* CsTi4Hg4 (space group Cmmm): DFT (r2SCAN) E$_{form}$ -0.02 eV per atom